DFT results

r2SCAN+rVV10 run on AgCuGa4 (P4/mmm), (101) surface, 3.4 Å film (remark: doubtful) finished: near-Fermi-level density of states (DOS, window half-width ≈ 0.2 eV) = 0.429 states/eV per atom
PBEsol run on (110) ZnAgAu2 surface (P4/mmm), 10.4 Å thick (remark: doubtful) finished: near-Fermi-level density of states (DOS, window half-width ≈ 0.2 eV) = 0.236 states/eV per atom
PBEsol run on (001) Ni2Co surface (Immm), 11.0 Å thick finished: near-Fermi-level density of states (DOS, window half-width ≈ 0.2 eV) = 1.126 states/eV per atom, near-EF spin polarization = -67.79 %, max. atomic spin moment ms = 1.770 μB
HSE12s run on Cu5Si (P-62m), (10-10) surface, 15.2 Å film finished: near-Fermi-level density of states (DOS, window half-width ≈ 0.2 eV) = 0.239 states/eV per atom
HSE12s run on ScZrP2 (P4/mmm), (110) surface, 7.9 Å film finished: near-Fermi-level density of states (DOS, window half-width ≈ 0.2 eV) = 0.216 states/eV per atom
HSE06 run on PdCo4Sc5 (P4/mmm) finished: near-Fermi-level density of states (DOS, window half-width ≈ 0.2 eV) = 0.331 states/eV per atom
SOGGA run on NbSn2S6 (C2/m), sheet, 2 layers finished: near-Fermi-level density of states (DOS, window half-width ≈ 0.2 eV) = 0.217 states/eV per atom
PBEsol run on (10-10) Al2Zr6P surface (P-62m), 19.5 Å thick finished: near-Fermi-level density of states (DOS, window half-width ≈ 0.2 eV) = 0.903 states/eV per atom
r2SCAN+SOC run on (100) AgMgSr surface (P4/nmm), 6.8 Å thick finished: near-Fermi-level density of states (DOS, window half-width ≈ 0.2 eV) = 0.650 states/eV per atom
r2SCAN+SOC run on Ta2Rh3 (Fdd2), (010) surface, 6.6 Å film finished: near-Fermi-level density of states (DOS, window half-width ≈ 0.2 eV) = 0.899 states/eV per atom
r2SCAN+SOC run on (010) IrCaSr2 surface (Pnma), 14.5 Å thick finished: near-Fermi-level density of states (DOS, window half-width ≈ 0.2 eV) = 0.436 states/eV per atom
r2SCAN run on AgMgSr6 (I4/mmm) finished: near-Fermi-level density of states (DOS, window half-width ≈ 0.2 eV) = 1.047 states/eV per atom
r2SCAN run on Hf3Si, film with its surfaces parallel to the (111) planes, t ≈ 7 Å, outermost Hf atoms replaced with Ti finished: near-Fermi-level density of states (DOS, window half-width ≈ 0.2 eV) = 0.834 states/eV per atom, near-EF spin polarization = -2.91 %, max. atomic spin moment ms = 1.205 μB
HSE06 run on (11-20) Ni2CoRu surface (P-6m2), 3.8 Å thick (remark: doubtful: the run may have ended in a false, metastable or unconverged electronic or spin state) finished: near-Fermi-level density of states (DOS, window half-width ≈ 0.2 eV) = 0.304 states/eV per atom, near-EF spin polarization = 10.51 %, max. atomic spin moment ms = 2.220 μB
PBEsol run on (110) GaZn4Zr5 surface (P4/mmm), 8.7 Å thick finished: near-Fermi-level density of states (DOS, window half-width ≈ 0.2 eV) = 0.926 states/eV per atom
r2SCAN run on (0001) Ag3Te surface (P63/mmc), 7.1 Å thick finished: near-Fermi-level density of states (DOS, window half-width ≈ 0.2 eV) = 0.273 states/eV per atom
r2SCAN run on LaCa2N2 (R-3m) finished: near-Fermi-level density of states (DOS, window half-width ≈ 0.2 eV) = 0.159 states/eV per atom
PBEsol run on (100) ZnCuSrGe2 surface (P4/nmm), 4.3 Å thick (remark: doubtful) finished: near-Fermi-level density of states (DOS, window half-width ≈ 0.2 eV) = 0.431 states/eV per atom
PBEsol run on (110) FeZr3 surface (P4/mmm), 4.5 Å thick finished: near-Fermi-level density of states (DOS, window half-width ≈ 0.2 eV) = 1.383 states/eV per atom, near-EF spin polarization = -0.25 %
optPBE-vdW run on (100) Ni6PdPt2 surface (P42/mnm), 15.3 Å thick finished: near-Fermi-level density of states (DOS, window half-width ≈ 0.2 eV) = 1.583 states/eV per atom, near-EF spin polarization = -66.61 %, max. atomic spin moment ms = 0.804 μB
LDA run on (110) GaSc5Te4 surface (I4/m), 12.9 Å thick finished: near-Fermi-level density of states (DOS, window half-width ≈ 0.2 eV) = 0.556 states/eV per atom
HSE06 run on (110) CuW4Ta5 surface (P4/mmm), 4.5 Å thick finished: near-Fermi-level density of states (DOS, window half-width ≈ 0.2 eV) = 0.863 states/eV per atom
r2SCAN run on Zr3HfN4 (P4/mmm) finished: near-Fermi-level density of states (DOS, window half-width ≈ 0.2 eV) = 0.306 states/eV per atom
MS-B86bl run on MoPd5 (Cmmm), (010) surface, 17.4 Å film finished: near-Fermi-level density of states (DOS, window half-width ≈ 0.2 eV) = 0.891 states/eV per atom